Simulation summary

sodium thioarsenate [#31] | r2SCAN | ΔEf: -0.89 eV per atom
Pt3CuAl2 [#123] | MACE-MPA-0 (machine-learned potential) | ΔEf: -0.78 eV per atom
Y3GeTe2 [#164] | PBEsol | ΔEf: -1.31 eV per atom
HfSTe [#10], 2D slab, 1 layer | rVV10 | ΔEf: -1.11 eV per atom
Al3InO4 [#38] | r2SCAN | ΔEf: -2.35 eV per atom
RbMgIrCl6 [#149] | r²SCAN+SOC (remark: doubtful: it includes the strain energy of another functional's geometry) | ΔEf: -1.56 eV per atom
Au4SiGeO6 [P1] | r2SCAN (remark: doubtful: two programs disagree under PBEsol) | ΔEf: -1.00 eV per atom
RhCu8 [#139] | MACE-MPA-0 (machine-learned potential) | ΔEf: 0.00 eV per atom
minium (lead(II,IV) oxide) | HSE06 | ΔEf: -0.97 eV per atom; vs measured: formation enthalpy = -718.4 kJ/mol, or -1.064 eV/atom (298.15 K)
Ta3SiGe4 [#215] | r2SCAN | ΔEf: 0.85 eV per atom
SrCaRuCuZn6 [#8] | HSE06 (remark: doubtful: it includes the strain energy of another functional's geometry) | ΔEf: -0.13 eV per atom
ZnWN2 [P63/mmc] | r2SCAN | ΔEf: -0.41 eV per atom